Simulation summary

Crystal  Symmetry  System  Method  Remark  Result
hydroxylated α-Al2O3(1-102), with 4.1 terminal OH and 4.1 bridging OH per nm², after adsorbing 3.3 HF per nm²  -  surface unit cell of 1.22 nm²  r²SCAN+rVV10  from a provisional projection; the starting surface has a lower form  mean ICOHP of the intact Al–O back bonds before modification, for surface Al bonded to 1 F of the added atoms -4.15 eV; average Al-O back-bond ICOHP after surface modification (unbroken bonds, surface Al with 1 added F) -4.58 eV
AlP (F-43m) at 6.25% Be occupancy of the Al site (1.5×10²¹ Be atoms per cm³)  -  neutral dopants on a regular lattice, r2SCAN cell of the dopant-free crystal, SOC off  r²SCAN  not checked against measurements  calculated undoped host band gap 1.933 eV
BaTiO<sub>3</sub> (perovskite, 8 f.u. cell, 1 Na in place of Ba, 1 Nb in place of Ti)  -  one quasi-random atomic arrangement, vanishing stress tensor, symmetry R3m, pseudo-cubic axes a, b, c from shortest to longest  GGA-PBEsol  the same calculation in r2SCAN+rVV10 missed its lab check; the cell is polar, so this may be a frozen ferroelectric's response  soft-mode frequency (E ∥ a) 121 cm^-1; frequency of the soft mode polarized along b 121 cm^-1; soft-mode frequency ω<sub>s</sub> in the c direction 121 cm^-1; fraction of the a-axis ionic permittivity due to the soft mode 0.18; soft-mode fraction of the ionic dielectric constant along b 0.18; relative contribution of the soft mode to the lattice dielectric constant along c 0.18
decomposition of surface-bound Ir(CH<sub>2</sub>CHCH<sub>2</sub>) to surface-bound Ir(CH<sub>2</sub>CHCH) and hydrogen adatom on Ir(100)  -  -  rev-vdW-DF2  this method missed its lab check  activation energy from the adsorbed reactant 0.31 eV
bare Pt(111) surface  -  O atom (in C5MoO5; bonded to C; O-C 1.16 Å; one of 3 alike) of reacted Mo(CO)6 (split into C5MoO5 (on Pt) and CO (on Pt)), adsorbed at a surface density of 0.94 × 10¹⁴ per cm²  r²SCAN+rVV10  other products may be lower  height above the topmost non-hydrogen atom of the adsorbate-free surface 3.1 Å
amorphous In-Ga mixed oxide with a molar In-to-Ga ratio of 1:2  -  O atom (bonded to 1 In and 2 Ga; 2.43 Å from the defect) at an O vacancy holding one H (charge +1; as H on metal; the missing O was bonded to 1 In and 3 Ga; nearest metals Ga at 1.9 Å, Ga at 1.9 Å, Ga at 2.2 Å, In at 2.3 Å and Ga at 3.4 Å)  r²SCAN  such values missed their lab check; a learned potential made the glass  nuclear quadrupole coupling constant C_Q of ¹⁷O 5.52 MHz; electric field gradient asymmetry parameter 0.22
Si<sub>3</sub>N<sub>4</sub> on (111) silicon  -  N atom (bonded to 3 Si at 1.71 to 1.76 Å; 3.9 Å from the defect's centre; 4.3 Å into the amorphous Si3N4 from the interface) at an N vacancy (charge +1; 3.6 Å into the amorphous Si3N4 from the interface) in a stack  PBEsol ΔSCF on HSE06 geometries  atoms' shifts narrowly missed their lab check; one small model of the interface; atoms move off their sites  N 1s XPS peak shift toward higher binding energy from the average position inside the amorphous Si<sub>3</sub>N<sub>4</sub> before the defect is introduced 0.73 eV; N 1s initial-state shift with respect to the average binding energy in the interior of the amorphous Si<sub>3</sub>N<sub>4</sub> without the defect 0.80 eV; final-state contribution to the N 1s core-level shift relative to the mean line inside defect-free amorphous Si<sub>3</sub>N<sub>4</sub> -0.07 eV
hexagonal La2O3  P-3m1  Hf on La's site next to a vacancy of La, charge -3, spin 1/2, about C1 symmetry, nucleus: O with 4 La at 2.32 to 2.45 Å, 4.65 Å from the atom with the most spin  r²SCAN on HSE06 geometries  not fully relaxed; probably depends on the cell's size  ¹⁷O quadrupolar coupling constant C<sub>Q</sub> 0.95 MHz; Voronoi atomic spin population ρ 0.072 electrons
reaction Ru(CH2CHCHCH2)(PhEt)* → Ru(CH2CHCHCH2)* + PhEt* on Ru(0001)  -  PhEt: ethylbenzene  optB88-vdW//rev-vdW-DF2  the same calculation in rev-vdW-DF2 missed its lab check; a bond is so stretched that an adsorbate may be little more than its pieces  activation energy from the adsorbed reactant 0.27 eV
rhodium metal  #225  randomly placed Ta atoms on Rh sites, 5.8 defects per 100 lattice sites  r²SCAN on PBEsol geometries  -  electronic density of states at the Fermi energy, N(E<sub>F</sub>) 1.1 states/(eV atom)
V(C<sub>2</sub>H<sub>4</sub>O<sub>2</sub>)(OH)(H<sub>2</sub>O)<sub>4</sub>²⁺ (aq)  -  octahedral, triplet, ligand bound by 1 carboxyl O, protonated at carboxyl O; ligand, in any protonation state: acetate  ωB97M-V/SMD//B3LYP-D4 with no outer waters  -  net atomic charge of vanadium from intrinsic atomic orbitals 1.51 e; q<sub>IAO</sub>(OAc) 0.10 e; average net charge per water ligand from IAO population analysis 0.19 e; hydroxo ligand charge q(OH) from IAO population analysis -0.39 e; partial charge on the most positive H atom from intrinsic atomic orbital analysis 0.449 e; electron spin population at the vanadium centre 1.99
the reaction AlH(CH3)2* → AlH(CH3)* + CH3* on Al/Sc-terminated Al3Sc(111) precovered with 2.5 Me-amd per nm²  -  2.03 nm² cell, Me-amd: N,N'-dimethylacetamidinate  optB88-vdW//rev-vdW-DF2  the same calculation in rev-vdW-DF2 missed its lab check on clean surfaces' barriers; the barrier may be too high, as the path starts above the reactants' lowest state; the surface itself rearranges; the layer rearranges into a higher form than its reference, and a lower one may exist; the clean surface's cell may differ in width  transition-state energy relative to that on the clean surface, both referenced to the gas phase 0.21 eV